Q: What does SevenNet-l3i5 (machine-learned potential) give for CaRhS3 in Cmcm, no. 63 (remark: doubtful: it relaxed to a cell whose proportions differ from the given one's by over 8%)?
A: The formation energy is -0.90 eV/atom.